Formula  Symmetry  Case  Functional  DOS near EF (about ±0.2 eV) [states/eV per atom]  Elastic strain energy [meV atom⁻¹]  Uniaxial stress (tension positive) [GPa]
TaW2S6  Cm  uniaxially strained by +0.8% along [010]  rev-vdW-DF2  0.321  0.677  1.633